Relaxed structures from a DFT study of Sn in place of Zn at the 180° domain wall on (21-30) in wurtzite ZnO

They can include metastable forms and reference structures, such as a clean host or a free molecule. Learned potentials proposed many of the starting structures, and made any amorphous part.

The defect with the wall at one place (O108SnZn107, charge +2), relaxed in r2SCAN+rVV10:
216
Lattice="10.3901 0 0 0 8.5351 0 -0.0003 3.0373 28.6637" pbc="T T T"
O 2.875 0.249 0.392
Zn 4.901 0.247 0.392
O 8.069 0.249 0.391
Zn 10.095 0.247 0.391
O 0.279 2.054 0.746
O 5.473 2.055 0.747
Zn 2.305 2.056 0.754
Zn 7.5 2.056 0.752
O 2.883 5.742 1.468
Zn 4.907 5.734 1.466
O 8.077 5.741 1.466
Zn 10.101 5.734 1.464
O 0.308 7.556 1.785
Zn 2.28 7.561 1.777
O 5.502 7.558 1.788
Zn 7.474 7.56 1.776
O 2.908 2.689 2.501
Zn 4.877 2.682 2.483
O 8.102 2.688 2.499
Zn 10.072 2.681 2.48
O 0.314 4.502 2.849
Zn 2.284 4.513 2.84
Zn 7.477 4.512 2.837
O 5.507 4.504 2.855
Zn 4.878 8.173 3.537
Zn 10.074 8.171 3.534
O 2.911 8.177 3.552
O 8.106 8.176 3.55
O 0.315 1.46 3.898
Zn 2.284 1.464 3.891
O 5.509 1.462 3.903
Zn 7.478 1.463 3.888
O 2.914 5.122 4.617
Zn 4.882 5.119 4.598
O 8.109 5.122 4.614
Zn 10.077 5.119 4.59
O 0.317 6.945 4.949
Zn 2.288 6.951 4.932
Zn 7.482 6.95 4.93
O 5.512 6.947 4.953
Zn 4.884 2.073 5.64
Zn 10.078 2.07 5.632
O 2.915 2.077 5.668
O 8.109 2.076 5.664
O 0.32 3.894 6.009
Zn 2.29 3.902 5.997
O 5.51 3.899 6.025
Zn 7.479 3.9 5.991
O 2.914 7.563 6.717
Zn 4.884 7.558 6.687
O 8.108 7.56 6.715
Zn 10.076 7.556 6.681
Zn 7.479 0.85 7.035
Zn 2.284 0.851 7.041
O 0.315 0.845 7.06
O 5.51 0.85 7.07
Zn 10.073 4.511 7.728
O 2.91 4.516 7.789
Zn 4.879 4.516 7.753
O 8.105 4.51 7.782
O 0.308 6.334 8.119
Zn 2.277 6.344 8.085
O 5.505 6.342 8.129
Zn 7.472 6.338 8.083
O 2.898 1.464 8.835
Zn 4.864 1.464 8.787
O 8.103 1.462 8.828
Zn 10.069 1.462 8.777
Zn 2.285 3.288 9.149
Zn 7.454 3.279 9.132
O 0.314 3.284 9.172
O 5.489 3.285 9.197
Zn 10.066 6.95 9.839
O 2.892 6.957 9.883
Zn 4.861 6.958 9.851
O 8.099 6.955 9.879
O 0.315 8.776 10.223
Zn 2.289 8.781 10.22
O 5.483 8.787 10.237
Zn 7.447 8.771 10.183
Zn 10.017 3.968 10.824
Zn 4.881 3.915 10.919
O 8.071 3.91 10.934
O 2.905 3.896 10.969
Zn 2.306 5.726 11.233
Zn 7.461 5.735 11.221
O 0.271 5.734 11.289
O 5.445 5.735 11.282
Zn 10.023 9.353 11.895
O 2.894 9.414 12.003
Zn 4.931 9.41 11.962
O 8.028 9.387 11.975
O 0.243 2.679 12.292
Zn 2.305 2.662 12.294
Zn 7.52 2.681 12.316
O 5.53 2.71 12.398
O 2.339 6.346 13.123
O 7.509 6.328 13.121
Zn 5.468 6.357 13.118
Zn 0.331 6.467 13.078
Zn 2.937 8.149 13.494
O 4.955 8.177 13.497
Zn 8.047 8.151 13.484
O 10.096 8.225 13.512
O 8.277 3.25 14.1
Sn 0.023 3.292 14.173
O 2.117 3.301 14.227
Zn 5.211 3.284 14.159
O 4.873 5.113 14.53
Zn 8.086 5.199 14.54
Zn 2.877 5.16 14.55
O 10.165 5.231 14.56
O 2.33 8.765 15.243
O 7.495 8.769 15.245
Zn 0.377 8.685 15.278
Zn 5.517 8.778 15.26
O 4.876 2.091 15.586
Zn 8.101 2.005 15.676
O 10.17 2.025 15.687
Zn 2.882 2.052 15.651
O 2.329 5.731 16.319
Zn 5.515 5.733 16.328
O 7.493 5.705 16.287
Zn 0.382 5.779 16.433
Zn 8.104 7.542 16.691
Zn 2.959 7.563 16.702
O 4.92 7.563 16.656
O 10.078 7.567 16.687
O 7.488 2.678 17.349
O 2.328 2.686 17.384
Zn 5.511 2.687 17.403
Zn 0.382 2.694 17.522
O 4.914 4.515 17.71
Zn 8.113 4.506 17.748
O 10.087 4.503 17.707
Zn 2.953 4.517 17.765
O 2.294 8.169 18.417
O 7.494 8.162 18.416
Zn 0.327 8.174 18.482
Zn 5.526 8.161 18.459
Zn 2.939 9.982 18.828
O 4.903 9.992 18.765
Zn 8.101 9.988 18.815
O 10.071 9.989 18.802
Zn 0.316 5.121 19.527
O 2.283 5.12 19.476
Zn 5.521 5.123 19.514
O 7.49 5.117 19.47
O 4.882 6.944 19.825
O 10.079 6.942 19.833
Zn 2.913 6.946 19.864
Zn 8.109 6.946 19.864
O 2.282 10.605 20.538
O 7.477 10.606 20.535
Zn 0.314 10.6 20.599
Zn 5.508 10.605 20.569
Zn 2.91 3.899 20.914
O 4.878 3.896 20.875
Zn 8.104 3.897 20.914
O 10.073 3.892 20.883
Zn 0.31 7.552 21.627
O 2.279 7.559 21.589
Zn 5.502 7.556 21.617
O 7.472 7.557 21.588
O 4.875 9.382 21.939
Zn 2.906 9.383 21.976
Zn 8.096 9.382 21.973
O 10.066 9.374 21.954
O 2.277 4.509 22.643
O 7.471 4.509 22.642
Zn 0.308 4.505 22.672
Zn 5.501 4.506 22.664
Zn 2.905 6.335 23.019
O 4.874 6.331 22.992
Zn 8.098 6.335 23.018
O 10.068 6.328 22.997
Zn 0.306 9.989 23.735
O 2.277 9.995 23.709
Zn 5.5 9.991 23.725
O 7.471 9.994 23.707
O 4.875 3.284 24.043
O 10.069 3.282 24.047
Zn 2.907 3.287 24.065
Zn 8.101 3.287 24.063
Zn 0.311 6.942 24.771
O 2.28 6.945 24.757
Zn 5.505 6.943 24.768
O 7.474 6.945 24.757
Zn 2.911 8.768 25.124
O 4.879 8.766 25.107
Zn 8.104 8.769 25.123
O 10.073 8.763 25.113
Zn 0.311 3.893 25.822
O 2.282 3.902 25.808
Zn 5.506 3.893 25.819
O 7.477 3.902 25.807
Zn 2.913 5.724 26.176
O 4.882 5.718 26.159
Zn 8.108 5.724 26.175
O 10.077 5.716 26.161
Zn 0.316 9.38 26.885
O 2.288 9.384 26.874
Zn 5.51 9.381 26.882
O 7.482 9.384 26.873
Zn 2.884 11.207 27.194
O 4.908 11.2 27.193
Zn 8.078 11.207 27.193
O 10.103 11.198 27.194
Zn 0.291 6.35 27.906
O 2.317 6.351 27.913
Zn 5.485 6.351 27.905
O 7.511 6.351 27.912
Zn 2.891 8.159 28.269
O 4.917 8.157 28.269
Zn 8.085 8.159 28.267
O 10.111 8.155 28.269

The defect with the wall at one place (O108SnZn107, charge +2), relaxed in r2SCAN+rVV10:
216
Lattice="10.3901 0 0 0 8.5351 0 -0.0003 3.0373 28.6637" pbc="T T T"
O 2.879 0.25 0.393
Zn 4.905 0.247 0.393
O 8.073 0.25 0.391
Zn 10.1 0.247 0.391
O 0.284 2.053 0.747
O 5.478 2.055 0.749
Zn 2.31 2.057 0.755
Zn 7.505 2.056 0.753
O 2.888 5.743 1.467
Zn 4.912 5.735 1.465
O 8.081 5.743 1.464
Zn 10.106 5.735 1.461
O 0.313 7.557 1.786
Zn 2.285 7.562 1.779
O 5.507 7.559 1.79
Zn 7.479 7.561 1.778
O 2.913 2.69 2.502
Zn 4.882 2.683 2.484
O 8.108 2.69 2.5
Zn 10.077 2.683 2.481
O 0.319 4.504 2.848
Zn 2.289 4.515 2.839
Zn 7.483 4.514 2.836
O 5.513 4.506 2.855
Zn 4.884 8.174 3.539
Zn 10.079 8.173 3.534
O 2.916 8.178 3.554
O 8.111 8.177 3.553
O 0.321 1.461 3.899
Zn 2.29 1.466 3.892
O 5.514 1.464 3.906
Zn 7.483 1.465 3.889
O 2.92 5.126 4.616
Zn 4.888 5.123 4.596
O 8.114 5.126 4.613
Zn 10.082 5.122 4.587
Zn 2.295 6.954 4.937
Zn 7.487 6.953 4.934
O 0.323 6.948 4.952
O 5.517 6.95 4.959
Zn 4.89 2.075 5.643
Zn 10.084 2.071 5.633
O 2.92 2.078 5.67
O 8.114 2.078 5.666
O 0.325 3.897 6.005
Zn 2.294 3.904 5.993
O 5.516 3.901 6.023
Zn 7.485 3.904 5.988
O 2.919 7.566 6.723
Zn 4.889 7.562 6.693
O 8.113 7.563 6.72
Zn 10.082 7.56 6.682
Zn 2.289 0.855 7.043
Zn 7.484 0.853 7.038
O 0.319 0.849 7.064
O 5.514 0.853 7.075
Zn 4.883 4.519 7.748
Zn 10.077 4.515 7.722
O 2.914 4.52 7.783
O 8.11 4.516 7.777
O 0.315 6.336 8.121
Zn 2.285 6.346 8.094
O 5.508 6.344 8.136
Zn 7.477 6.342 8.09
O 2.903 1.468 8.84
Zn 4.871 1.465 8.796
O 8.104 1.469 8.834
Zn 10.072 1.466 8.783
Zn 2.29 3.296 9.146
Zn 7.454 3.288 9.127
O 0.319 3.291 9.166
O 5.49 3.292 9.195
Zn 10.063 6.96 9.83
O 2.894 6.951 9.895
Zn 4.863 6.959 9.856
O 8.097 6.956 9.887
O 0.311 8.782 10.227
Zn 2.283 8.777 10.206
O 5.482 8.789 10.248
Zn 7.446 8.776 10.183
Zn 10.012 3.969 10.812
Zn 4.883 3.918 10.916
O 8.068 3.919 10.927
O 2.907 3.907 10.963
O 0.284 5.738 11.303
Zn 2.261 5.735 11.268
O 5.475 5.74 11.311
Zn 7.437 5.746 11.254
Zn 10.013 9.337 11.927
O 2.901 9.407 12.014
Zn 4.88 9.392 11.985
O 8.063 9.382 11.991
O 0.238 2.689 12.279
Zn 2.3 2.67 12.276
Zn 7.516 2.682 12.298
O 5.528 2.699 12.382
Zn 4.851 6.378 13.022
O 8.059 6.36 13.032
Zn 10.062 6.47 12.973
O 2.829 6.339 13.052
O 0.268 8.246 13.413
Zn 2.311 8.17 13.387
O 5.428 8.179 13.415
Zn 7.444 8.172 13.373
Zn 5.221 3.281 14.145
O 8.262 3.267 14.087
Sn 0.018 3.302 14.159
O 2.116 3.291 14.214
O 4.9 5.095 14.544
Zn 2.832 5.137 14.575
Zn 8.023 5.191 14.55
O 10.213 5.229 14.565
O 7.505 8.768 15.246
Zn 0.347 8.694 15.317
O 2.349 8.761 15.261
Zn 5.466 8.774 15.283
Zn 2.882 2.046 15.642
O 4.874 2.089 15.577
Zn 8.087 2.003 15.655
O 10.158 2.031 15.671
O 2.32 5.724 16.329
Zn 5.497 5.723 16.326
O 7.48 5.705 16.286
Zn 0.369 5.775 16.429
Zn 8.087 7.548 16.679
Zn 2.949 7.559 16.701
O 4.911 7.553 16.663
O 10.063 7.561 16.693
O 7.485 2.678 17.337
O 2.32 2.683 17.376
Zn 5.508 2.684 17.396
Zn 0.374 2.695 17.512
O 4.908 4.508 17.717
Zn 8.106 4.502 17.747
O 10.079 4.502 17.71
Zn 2.948 4.508 17.773
O 2.287 8.163 18.421
O 7.488 8.158 18.415
Zn 0.321 8.171 18.488
Zn 5.521 8.158 18.465
Zn 2.932 9.979 18.821
O 4.896 9.989 18.76
Zn 8.094 9.987 18.804
O 10.066 9.989 18.793
Zn 0.31 5.118 19.527
O 2.277 5.116 19.48
Zn 5.516 5.119 19.517
O 7.485 5.115 19.468
O 4.877 6.94 19.828
O 10.073 6.938 19.836
Zn 2.908 6.942 19.866
Zn 8.103 6.943 19.862
O 2.278 10.601 20.534
O 7.472 10.603 20.528
Zn 0.309 10.597 20.592
Zn 5.503 10.601 20.564
Zn 2.906 3.893 20.916
O 4.874 3.892 20.877
Zn 8.099 3.893 20.912
O 10.068 3.888 20.884
Zn 0.306 7.55 21.628
O 2.275 7.556 21.592
Zn 5.499 7.553 21.619
O 7.469 7.554 21.588
O 4.872 9.38 21.937
Zn 2.903 9.38 21.973
Zn 8.093 9.381 21.967
O 10.063 9.372 21.951
O 2.274 4.506 22.645
O 7.469 4.506 22.641
Zn 0.305 4.502 22.671
Zn 5.499 4.503 22.665
Zn 2.903 6.332 23.02
O 4.872 6.328 22.994
Zn 8.095 6.333 23.017
O 10.065 6.325 22.998
Zn 0.305 9.987 23.731
O 2.275 9.992 23.707
Zn 5.499 9.989 23.722
O 7.47 9.992 23.704
O 4.875 3.282 24.045
O 10.069 3.28 24.048
Zn 2.907 3.284 24.066
Zn 8.1 3.284 24.062
Zn 0.311 6.939 24.771
O 2.28 6.943 24.758
Zn 5.506 6.941 24.768
O 7.475 6.943 24.757
Zn 2.911 8.767 25.122
O 4.879 8.764 25.107
Zn 8.105 8.767 25.12
O 10.073 8.761 25.111
Zn 0.313 3.891 25.821
O 2.283 3.901 25.809
Zn 5.508 3.892 25.82
O 7.478 3.901 25.807
Zn 2.915 5.723 26.177
O 4.884 5.716 26.16
Zn 8.109 5.723 26.175
O 10.079 5.714 26.162
Zn 0.319 9.379 26.882
O 2.29 9.383 26.874
Zn 5.513 9.38 26.88
O 7.484 9.383 26.871
Zn 2.887 11.206 27.196
O 4.911 11.199 27.195
Zn 8.081 11.206 27.194
O 10.105 11.197 27.195
Zn 0.294 6.349 27.905
Zn 5.488 6.349 27.905
O 2.321 6.351 27.914
O 7.514 6.351 27.912
Zn 2.895 8.159 28.268
O 4.921 8.157 28.269
Zn 8.088 8.159 28.265
O 10.114 8.155 28.267

The defect with the wall at one place (O108SnZn107, charge +2), relaxed in r2SCAN+rVV10:
216
Lattice="10.3901 0 0 0 8.5351 0 -0.0003 3.0373 28.6637" pbc="T T T"
O 2.878 0.249 0.395
Zn 4.904 0.248 0.394
O 8.072 0.25 0.393
Zn 10.098 0.247 0.394
O 0.282 2.054 0.748
O 5.476 2.056 0.75
Zn 2.309 2.056 0.755
Zn 7.503 2.057 0.754
O 2.886 5.743 1.467
Zn 4.91 5.736 1.466
O 8.079 5.743 1.466
Zn 10.104 5.736 1.464
O 0.311 7.558 1.789
Zn 2.283 7.562 1.781
O 5.505 7.559 1.792
Zn 7.477 7.562 1.779
O 2.91 2.691 2.502
Zn 4.879 2.685 2.484
O 8.104 2.691 2.501
Zn 10.074 2.684 2.482
Zn 2.286 4.515 2.84
Zn 7.48 4.515 2.838
O 0.316 4.505 2.85
O 5.51 4.506 2.856
Zn 4.88 8.175 3.541
Zn 10.076 8.173 3.537
O 2.912 8.178 3.556
O 8.107 8.178 3.555
O 0.316 1.462 3.9
Zn 2.285 1.466 3.891
O 5.51 1.464 3.906
Zn 7.479 1.466 3.89
O 2.915 5.126 4.617
Zn 4.883 5.123 4.598
O 8.109 5.127 4.615
Zn 10.078 5.124 4.588
Zn 2.289 6.954 4.938
Zn 7.483 6.954 4.936
O 0.318 6.949 4.955
O 5.512 6.951 4.96
Zn 4.885 2.076 5.642
Zn 10.078 2.072 5.634
O 2.915 2.079 5.668
O 8.109 2.08 5.667
O 0.319 3.897 6.007
Zn 2.289 3.904 5.993
O 5.51 3.902 6.024
Zn 7.479 3.905 5.99
O 2.913 7.565 6.725
Zn 4.884 7.562 6.694
O 8.108 7.565 6.723
Zn 10.077 7.561 6.687
Zn 2.283 0.855 7.04
Zn 7.478 0.855 7.039
O 0.314 0.851 7.065
O 5.509 0.854 7.074
Zn 4.878 4.519 7.75
Zn 10.071 4.516 7.723
O 2.909 4.518 7.784
O 8.103 4.518 7.781
O 0.309 6.336 8.125
Zn 2.28 6.343 8.094
O 5.503 6.344 8.136
Zn 7.472 6.345 8.093
O 2.898 1.468 8.836
Zn 4.867 1.466 8.795
O 8.098 1.473 8.835
Zn 10.065 1.468 8.782
Zn 2.282 3.294 9.146
Zn 7.448 3.292 9.132
O 0.311 3.294 9.168
O 5.484 3.292 9.196
Zn 10.064 6.954 9.84
O 2.888 6.944 9.9
Zn 4.859 6.957 9.858
O 8.097 6.959 9.889
O 0.304 8.781 10.221
Zn 2.273 8.771 10.193
O 5.482 8.787 10.242
Zn 7.445 8.778 10.185
Zn 10.006 3.975 10.815
Zn 4.873 3.918 10.919
O 8.059 3.921 10.935
O 2.896 3.9 10.965
O 0.286 5.741 11.32
Zn 2.259 5.729 11.269
O 5.469 5.74 11.306
Zn 7.43 5.751 11.252
Zn 10.011 9.323 11.927
O 2.897 9.387 12
Zn 4.876 9.382 11.979
O 8.059 9.388 11.998
Zn 2.289 2.648 12.268
O 0.223 2.681 12.272
Zn 7.493 2.684 12.302
O 5.503 2.691 12.384
O 8.059 6.353 13.044
Zn 10.016 6.448 13.006
O 2.891 6.31 13.069
Zn 4.878 6.344 13.056
O 0.284 8.226 13.4
Zn 2.326 8.157 13.376
O 5.423 8.175 13.413
Zn 7.439 8.171 13.372
Zn 5.157 3.279 14.15
O 8.267 3.319 14.09
Sn 10.365 3.308 14.143
O 2.123 3.24 14.196
O 5.474 5.109 14.474
O 0.176 5.242 14.509
Zn 2.366 5.196 14.511
Zn 7.546 5.156 14.465
O 7.502 8.789 15.239
Zn 0.353 8.701 15.296
O 2.356 8.742 15.251
Zn 5.462 8.782 15.274
Zn 2.863 2.034 15.639
O 4.854 2.092 15.582
Zn 8.081 2.022 15.655
O 10.149 2.035 15.66
O 2.332 5.725 16.345
O 7.548 5.726 16.31
Zn 5.532 5.746 16.371
Zn 0.336 5.79 16.467
Zn 2.957 7.556 16.704
O 4.919 7.562 16.662
Zn 8.102 7.565 16.666
O 10.081 7.586 16.692
O 7.485 2.684 17.34
O 2.321 2.673 17.378
Zn 5.511 2.684 17.395
Zn 0.378 2.686 17.507
O 4.912 4.51 17.712
Zn 8.117 4.509 17.747
O 10.093 4.492 17.722
Zn 2.951 4.498 17.768
O 2.297 8.163 18.424
O 7.499 8.166 18.412
Zn 0.333 8.179 18.495
Zn 5.534 8.165 18.467
Zn 2.939 9.977 18.826
O 4.903 9.993 18.762
Zn 8.099 9.993 18.806
O 10.07 9.992 18.798
Zn 0.324 5.116 19.539
O 2.29 5.112 19.48
Zn 5.525 5.117 19.52
O 7.493 5.114 19.474
O 4.887 6.941 19.824
O 10.082 6.937 19.833
Zn 2.919 6.939 19.866
Zn 8.111 6.945 19.855
O 2.285 10.6 20.537
O 7.479 10.605 20.532
Zn 0.316 10.598 20.596
Zn 5.511 10.602 20.568
Zn 2.913 3.892 20.919
O 4.882 3.892 20.879
Zn 8.106 3.895 20.916
O 10.076 3.888 20.891
Zn 0.313 7.548 21.628
O 2.282 7.553 21.591
Zn 5.508 7.552 21.618
O 7.477 7.554 21.584
O 4.879 9.378 21.938
Zn 2.909 9.378 21.975
Zn 8.1 9.38 21.968
O 10.07 9.371 21.953
O 2.281 4.506 22.647
O 7.475 4.507 22.645
Zn 0.312 4.502 22.678
Zn 5.505 4.503 22.668
Zn 2.909 6.332 23.021
O 4.878 6.329 22.993
Zn 8.101 6.334 23.017
O 10.071 6.326 23
Zn 0.31 9.986 23.734
O 2.281 9.991 23.709
Zn 5.504 9.988 23.724
O 7.475 9.992 23.705
O 4.879 3.281 24.047
Zn 2.911 3.283 24.068
Zn 8.105 3.284 24.065
O 10.073 3.278 24.051
Zn 0.315 6.94 24.773
O 2.284 6.943 24.759
Zn 5.51 6.941 24.769
O 7.479 6.943 24.756
Zn 2.915 8.766 25.124
O 4.883 8.764 25.108
Zn 8.108 8.767 25.121
O 10.077 8.761 25.114
Zn 0.316 3.891 25.825
O 2.286 3.9 25.811
Zn 5.511 3.892 25.822
O 7.481 3.901 25.809
Zn 2.917 5.722 26.178
O 4.887 5.716 26.16
Zn 8.111 5.723 26.175
O 10.081 5.715 26.162
Zn 0.32 9.379 26.884
O 2.292 9.383 26.875
Zn 5.514 9.38 26.882
O 7.486 9.383 26.872
Zn 2.888 11.206 27.198
O 4.913 11.199 27.197
Zn 8.082 11.206 27.196
O 10.107 11.197 27.198
Zn 0.295 6.35 27.907
O 2.321 6.351 27.914
Zn 5.489 6.351 27.906
O 7.515 6.351 27.912
Zn 2.895 8.158 28.269
O 4.921 8.157 28.27
Zn 8.088 8.159 28.267
O 10.114 8.155 28.27

The defect with the wall at one place (O108SnZn107, charge +2), relaxed in r2SCAN+rVV10:
216
Lattice="10.3901 0 0 0 8.5351 0 -0.0003 3.0373 28.6637" pbc="T T T"
O 2.878 0.249 0.393
Zn 4.905 0.248 0.395
O 8.072 0.248 0.394
Zn 10.099 0.247 0.393
O 0.282 2.055 0.749
Zn 2.309 2.055 0.755
O 5.477 2.056 0.752
Zn 7.503 2.055 0.757
O 2.885 5.742 1.467
Zn 4.909 5.735 1.469
O 8.078 5.741 1.47
Zn 10.103 5.735 1.466
O 0.309 7.557 1.79
Zn 2.281 7.561 1.778
O 5.504 7.559 1.792
Zn 7.476 7.561 1.78
O 2.908 2.689 2.502
Zn 4.878 2.683 2.486
O 8.102 2.689 2.506
Zn 10.072 2.682 2.483
Zn 2.283 4.514 2.839
Zn 7.478 4.514 2.843
O 0.313 4.504 2.854
O 5.508 4.506 2.859
Zn 4.878 8.175 3.541
Zn 10.072 8.172 3.537
O 2.909 8.177 3.553
O 8.104 8.177 3.557
O 0.312 1.461 3.903
Zn 2.282 1.464 3.89
O 5.507 1.464 3.909
Zn 7.476 1.465 3.895
O 2.911 5.125 4.615
Zn 4.88 5.123 4.6
O 8.105 5.124 4.622
Zn 10.073 5.121 4.593
Zn 2.284 6.953 4.933
Zn 7.478 6.953 4.939
O 0.313 6.947 4.955
O 5.508 6.951 4.96
Zn 4.879 2.075 5.645
Zn 10.072 2.071 5.636
O 2.91 2.078 5.666
O 8.103 2.078 5.674
O 0.312 3.896 6.014
Zn 2.283 3.902 5.989
O 5.506 3.901 6.025
Zn 7.474 3.904 5.999
O 2.906 7.564 6.718
Zn 4.876 7.564 6.692
O 8.102 7.565 6.726
Zn 10.071 7.558 6.686
Zn 2.278 0.854 7.038
Zn 7.469 0.854 7.046
O 0.307 0.848 7.068
O 5.501 0.855 7.078
Zn 10.064 4.514 7.731
O 2.901 4.517 7.777
Zn 4.87 4.518 7.751
O 8.097 4.516 7.793
O 0.302 6.335 8.126
Zn 2.273 6.343 8.087
O 5.496 6.344 8.132
Zn 7.463 6.345 8.096
O 2.893 1.469 8.83
Zn 4.862 1.469 8.801
O 8.085 1.469 8.844
Zn 10.05 1.463 8.78
Zn 2.268 3.292 9.136
Zn 7.446 3.292 9.147
O 0.295 3.285 9.18
O 5.482 3.297 9.198
Zn 10.053 6.958 9.837
O 2.881 6.952 9.883
Zn 4.851 6.96 9.851
O 8.087 6.955 9.895
O 0.29 8.787 10.231
Zn 2.265 8.777 10.192
O 5.476 8.787 10.248
Zn 7.439 8.774 10.202
Zn 10.014 3.961 10.833
O 2.86 3.914 10.939
Zn 4.836 3.925 10.911
O 8.066 3.901 10.969
O 0.27 5.739 11.31
Zn 2.247 5.745 11.258
O 5.465 5.743 11.297
Zn 7.425 5.74 11.253
Zn 10.011 9.341 11.931
O 2.86 9.383 11.995
Zn 4.837 9.382 11.977
O 8.062 9.398 12.011
Zn 2.334 2.674 12.301
Zn 7.355 2.656 12.266
O 0.265 2.701 12.364
O 5.417 2.698 12.378
O 8.068 6.333 13.049
O 2.859 6.355 13.043
Zn 4.84 6.362 13.03
Zn 10.022 6.427 13
O 0.278 8.216 13.412
Zn 2.261 8.183 13.409
O 5.466 8.18 13.412
Zn 7.429 8.168 13.404
O 2.765 3.29 14.132
Zn 4.796 3.3 14.135
O 8.085 3.29 14.123
Sn 10.074 3.321 14.144
Zn 7.378 5.174 14.424
O 5.383 5.126 14.463
O 0.257 5.166 14.466
Zn 2.429 5.178 14.484
O 8.07 8.785 15.146
Zn 10.085 8.74 15.178
O 2.841 8.765 15.173
Zn 4.886 8.784 15.163
O 0.264 2.083 15.546
O 5.401 2.089 15.53
Zn 2.425 2.039 15.599
Zn 7.399 1.994 15.562
O 2.351 5.722 16.322
O 7.528 5.711 16.282
Zn 5.497 5.744 16.358
Zn 0.373 5.788 16.437
Zn 2.934 7.54 16.73
Zn 8.084 7.52 16.696
O 4.945 7.56 16.674
O 10.123 7.565 16.693
O 2.347 2.676 17.4
Zn 5.502 2.693 17.443
O 7.526 2.676 17.362
Zn 0.37 2.705 17.534
O 4.915 4.515 17.723
Zn 8.117 4.501 17.719
O 10.1 4.505 17.696
Zn 2.96 4.505 17.763
O 2.307 8.165 18.433
O 7.51 8.165 18.412
Zn 0.341 8.174 18.479
Zn 5.542 8.167 18.457
Zn 2.952 9.975 18.838
O 4.911 9.989 18.786
Zn 8.118 9.993 18.798
O 10.092 9.988 18.795
Zn 0.327 5.123 19.526
O 2.293 5.117 19.474
Zn 5.544 5.126 19.523
O 7.511 5.115 19.459
O 4.901 6.945 19.828
O 10.092 6.942 19.832
Zn 2.934 6.936 19.873
Zn 8.122 6.943 19.859
O 2.294 10.603 20.545
O 7.497 10.6 20.533
Zn 0.328 10.597 20.6
Zn 5.53 10.604 20.583
Zn 2.925 3.896 20.913
O 4.894 3.896 20.877
Zn 8.116 3.895 20.904
O 10.087 3.89 20.878
Zn 0.324 7.549 21.626
O 2.293 7.555 21.593
Zn 5.518 7.555 21.62
O 7.487 7.553 21.586
O 4.889 9.379 21.946
Zn 2.921 9.38 21.98
Zn 8.11 9.379 21.971
O 10.081 9.37 21.954
O 2.29 4.507 22.642
O 7.485 4.505 22.636
Zn 0.32 4.502 22.669
Zn 5.516 4.505 22.667
Zn 2.918 6.332 23.022
O 4.888 6.33 22.995
Zn 8.11 6.331 23.017
O 10.081 6.325 22.997
Zn 0.318 9.986 23.736
O 2.288 9.992 23.712
Zn 5.513 9.989 23.731
O 7.484 9.991 23.707
O 4.887 3.283 24.046
O 10.081 3.28 24.046
Zn 2.919 3.285 24.065
Zn 8.112 3.285 24.061
Zn 0.321 6.939 24.771
O 2.29 6.942 24.759
Zn 5.517 6.941 24.77
O 7.486 6.941 24.756
Zn 2.921 8.766 25.126
O 4.889 8.764 25.111
Zn 8.115 8.766 25.123
O 10.083 8.761 25.114
Zn 0.32 3.891 25.822
O 2.291 3.9 25.808
Zn 5.516 3.892 25.822
O 7.487 3.9 25.806
Zn 2.922 5.722 26.178
O 4.891 5.716 26.161
Zn 8.116 5.722 26.177
O 10.085 5.715 26.161
Zn 0.323 9.379 26.886
O 2.295 9.382 26.875
Zn 5.519 9.38 26.885
O 7.49 9.382 26.874
Zn 2.892 11.206 27.195
O 4.916 11.2 27.197
Zn 8.085 11.206 27.195
O 10.11 11.198 27.196
Zn 0.296 6.35 27.907
O 2.323 6.35 27.914
Zn 5.492 6.35 27.908
O 7.518 6.348 27.914
Zn 2.897 8.157 28.269
O 4.923 8.157 28.273
Zn 8.089 8.157 28.27
O 10.116 8.155 28.272
